Compound  Symmetry  System  Functional  Energy relative to the unstrained cell [meV/atom]  Mean in-plane stress, positive in tension [GPa]
Al₄PAs₃  Amm2  +1.5% (001) biaxial strain  GFN1-xTB (tight binding)  2.356  1.142
wurtzite GaN  P63mc  -1.5% biaxial strain in the (11-20) plane  MACE-MPA-0+D3(BJ) (machine-learned potential)  5.574  -5.251